DFT results

1. HgZnSe₄C₄N₄ [I4̄, no. 82]: r2SCAN meta-GGA vibrational free energy (50 K) 77 meV/atom, vibrational free energy (100 K) 72 meV/atom, vibrational free energy (200 K) 52 meV/atom, vibrational free energy (298 K) 24 meV/atom, vibrational free energy (600 K) -99 meV/atom, vibrational free energy (1000 K) -314 meV/atom
2. CaO2 [Pna21], at 300 K: r2SCAN meta-GGA lattice thermal conductivity within one 100 nm grain (a) 6.0 W/(m K), lattice thermal conductivity within one 100 nm grain (b) 6.6 W/(m K), lattice thermal conductivity within one 100 nm grain (c) 5.3 W/(m K)
3. Sr(NO₃)₂ (strontium dinitrate) [Pa3̄, no. 205]: r2SCAN meta-GGA electron Frohlich coupling 17.6, hole Frohlich coupling 13.8, mean longitudinal polar phonon 36 meV
4. LiH3As2O7 [C2/m]: r2SCAN meta-GGA calculated band gap 4.43 eV